DFT (LDA) predicts that O6 Sb2 Sn1 in R3 (+1.5% uniaxial strain along [11-20], other dimensions held) has a strain energy of 0.758 meV/atom and a uniaxial stress (tension positive) of 1.063 GPa.
DFT-PBEsol predicts that Ge5Si7 in P3m1 (+2% uniaxial strain along [1-100]) has a strain energy of 3.793 meV/atom and a uniaxial stress (tension positive) of 2.797 GPa.
DFT-PBE gives Bi1 Cl12 Cs4 Ta1 in R-3m (-0.5% biaxial strain in the (0001) plane) a calculated energy band gap of 1.2 eV.
SCAN predicts that Hf3 O8 Zr1 in P-4m2 (+3% biaxial strain in the (100) plane) has a calculated smallest valence-to-conduction band gap at the same k-point of 4.791 eV.
DFT-PBE predicts that a two-dimensional crystal of Pt1 Sn1 Te4 has an ionization potential of 4.8 eV.
DFT-PBE predicts that Au2 Na1 in Fd-3m has a DOS within ~0.2 eV of EF of 0.227 states/eV per atom.
DFT-PBEsol gives a two-dimensional crystal of S1 Se1 Zr1 (remark: without LO-TO splitting) a highest phonon wavenumber at q = 0 (without LO–TO splitting) of 320 cm-1.
DFT-PBE predicts that Si3 Sn1 in P-4m2 (+2.25% uniaxial strain along [110]) has a strain energy of 3.419 meV/atom and a uniaxial stress (tension positive) of 2.088 GPa.
WC predicts that Mo1 Si6 W2 in C222 (-1.5% uniaxial strain along [001], other dimensions held) (remark: doubtful: it includes the strain energy of another functional's geometry) has a strain energy of 4.770 meV/atom.
CHGNet 0.3.0 (machine-learned potential) predicts that L12 Fe3Pt in Pm-3m has a lowest optical phonon frequency at Γ (imaginary shown as negative) of -34.04 cm-1.
DFT (LDA) predicts that Pb1 Se1 Sn1 Te1 in R3m (-3.6% uniaxial strain along [0001]) has a strain energy of 5.580 meV/atom and a uniaxial stress (tension positive) of -1.722 GPa.
DFT-PBE predicts that MnCo3 in Pm-3m (on the lattice of IrCo3) has an average nearest-neighbour interatomic distance of 2.564 Å and an average distance from the Mn site to its 12 nearest neighbors of 2.564 Å.